1. intermetallic Mg12Ga6Al [R-3]: r2SCAN interband ε2 (3 eV) 6.2, interband ε2 (5 eV) 1.3
2. intermetallic RhPt3 [Pm-3m]: r2SCAN interband ε2 (0.5 eV) 91, interband ε2 (0.75 eV) 63, interband ε2 (1 eV) 51, interband ε2 (1.25 eV) 41, interband ε2 (1.5 eV) 34, interband ε2 (2 eV) 25
3. TaS2 [R-3m]: r2SCAN+rVV10 interband ε2 (0.5 eV) 0.02, interband ε2 (0.75 eV) 0.21, interband ε2 (1 eV) 3.0, interband ε2 (1.25 eV) 9.0, interband ε2 (1.5 eV) 8.5, interband ε2 (2 eV) 7.0
4. CoIr2Ge4 (cobalt iridium germanide) [C2/m]: r2SCAN interband ε2 (0.5 eV) 21, interband ε2 (0.75 eV) 16, interband ε2 (1 eV) 17, interband ε2 (1.25 eV) 14, interband ε2 (1.5 eV) 15, interband ε2 (2 eV) 16
5. AgCu3Ni4O12 (silver copper nickel oxide) [Im-3]: r2SCAN+U interband ε2 (0.5 eV) 43, interband ε2 (0.75 eV) 30, interband ε2 (1 eV) 19, interband ε2 (1.25 eV) 13, interband ε2 (1.5 eV) 12, interband ε2 (2 eV) 7.3
6. intermetallic Y2ScIn2 [Immm]: r2SCAN interband ε2 (3 eV) 8.1, interband ε2 (5 eV) 9.5
7. intermetallic Zr2WAl3 [R-3m]: r2SCAN interband ε2 (0.5 eV) 47, interband ε2 (0.75 eV) 50, interband ε2 (1 eV) 34, interband ε2 (1.25 eV) 25, interband ε2 (1.5 eV) 24, interband ε2 (2 eV) 19
8. intermetallic Ti3TaFe2 [P4/mmm]: r2SCAN interband ε2 (0.5 eV) 57, interband ε2 (0.75 eV) 49, interband ε2 (1 eV) 43, interband ε2 (1.25 eV) 37, interband ε2 (1.5 eV) 28, interband ε2 (2 eV) 25
9. WAl3 [C2/m]: r2SCAN interband ε2 (3 eV) 23, interband ε2 (5 eV) 17
10. Pd6PtCu [P4/mmm]: r2SCAN interband ε2 (0.5 eV) 150, interband ε2 (0.75 eV) 82, interband ε2 (1 eV) 50, interband ε2 (1.25 eV) 38, interband ε2 (1.5 eV) 30, interband ε2 (2 eV) 18
11. La3Pd2Zn2Si4 (lanthanum palladium zinc silicide) [Immm]: r2SCAN interband ε2 (3 eV) 8.9, interband ε2 (5 eV) 8.2
12. CrMnFeSi (chromium manganese iron silicide) [F-43m]: r2SCAN interband ε2 (0.5 eV) 30, interband ε2 (0.75 eV) 19, interband ε2 (1 eV) 25, interband ε2 (1.25 eV) 26, interband ε2 (1.5 eV) 24, interband ε2 (2 eV) 37
13. intermetallic Lu3NiGa5 [P-62m]: r2SCAN interband ε2 (3 eV) 20, interband ε2 (5 eV) 8.5
14. BaPtAuSb2 (barium platinum gold antimonide) [P21/m]: r2SCAN+rVV10 interband ε2 (0.5 eV) 82, interband ε2 (0.75 eV) 36, interband ε2 (1 eV) 21, interband ε2 (1.25 eV) 13, interband ε2 (1.5 eV) 10, interband ε2 (2 eV) 11
15. intermetallic NbNiPd [Pmmn]: r2SCAN interband ε2 (0.5 eV) 42, interband ε2 (0.75 eV) 36, interband ε2 (1 eV) 32, interband ε2 (1.25 eV) 23, interband ε2 (1.5 eV) 22, interband ε2 (2 eV) 28
16. Mn23C6 (manganese carbide) [Fm-3m]: r2SCAN interband ε2 (3 eV) 18, interband ε2 (5 eV) 10
17. LaSeS [I4/mmm]: r2SCAN interband ε2 (0.5 eV) 1.1, interband ε2 (0.75 eV) 1.3, interband ε2 (1 eV) 6.4, interband ε2 (1.25 eV) 2.1, interband ε2 (1.5 eV) 1.2, interband ε2 (2 eV) 1.2
18. LaRuPtGa2 [P4/nmm]: r2SCAN interband ε2 (3 eV) 11, interband ε2 (5 eV) 7.5
19. Ru2FeSi [Fm-3m]: r2SCAN interband ε2 (3 eV) 23, interband ε2 (5 eV) 9.5
20. CrAlB (chromium aluminum boride) [Cmcm]: r2SCAN interband ε2 (0.5 eV) 13, interband ε2 (0.75 eV) 15, interband ε2 (1 eV) 13, interband ε2 (1.25 eV) 13, interband ε2 (1.5 eV) 19, interband ε2 (2 eV) 24
21. NbFe4Cu [F-43m]: r2SCAN interband ε2 (3 eV) 18, interband ε2 (5 eV) 10
22. intermetallic SmPdHg [P-62m]: r2SCAN interband ε2 (3 eV) 13, interband ε2 (5 eV) 5.7
23. intermetallic YPd4Au5 [C2/m]: r2SCAN interband ε2 (0.5 eV) 75, interband ε2 (0.75 eV) 46, interband ε2 (1 eV) 34, interband ε2 (1.25 eV) 27, interband ε2 (1.5 eV) 23, interband ε2 (2 eV) 18
24. Ni4AlSi3 (nickel aluminum silicide) [R3]: r2SCAN interband ε2 (3 eV) 12, interband ε2 (5 eV) 11
25. intermetallic PdCu3 [I4/mmm]: r2SCAN interband ε2 (0.5 eV) 12, interband ε2 (0.75 eV) 7.9, interband ε2 (1 eV) 11, interband ε2 (1.25 eV) 22, interband ε2 (1.5 eV) 18, interband ε2 (2 eV) 14
26. Pd2As (palladium arsenide) [Amm2]: r2SCAN interband ε2 (3 eV) 14, interband ε2 (5 eV) 7.7
27. Pt3SnBi2 [Cmcm]: r2SCAN interband ε2 (0.5 eV) 130, interband ε2 (0.75 eV) 84, interband ε2 (1 eV) 60, interband ε2 (1.25 eV) 41, interband ε2 (1.5 eV) 30, interband ε2 (2 eV) 18
28. intermetallic Mg5ZnGa2 [P63/mmc]: r2SCAN interband ε2 (0.5 eV) 34, interband ε2 (0.75 eV) 21, interband ε2 (1 eV) 45, interband ε2 (1.25 eV) 42, interband ε2 (1.5 eV) 29, interband ε2 (2 eV) 57
29. Dy12Re5C15 (dysprosium rhenium carbide) [P-62m]: r2SCAN interband ε2 (3 eV) 11, interband ε2 (5 eV) 7.5
30. intermetallic La6Ru2Au [C2/m]: r2SCAN interband ε2 (3 eV) 13, interband ε2 (5 eV) 8.0
31. intermetallic Ba2IrZn [Amm2]: r2SCAN interband ε2 (0.5 eV) 12, interband ε2 (0.75 eV) 21, interband ε2 (1 eV) 25, interband ε2 (1.25 eV) 18, interband ε2 (1.5 eV) 16, interband ε2 (2 eV) 16
32. BaLaZn2Ge2 [P-3m1]: r2SCAN interband ε2 (0.5 eV) 18, interband ε2 (0.75 eV) 5.9, interband ε2 (1 eV) 5.7, interband ε2 (1.25 eV) 15, interband ε2 (1.5 eV) 26, interband ε2 (2 eV) 17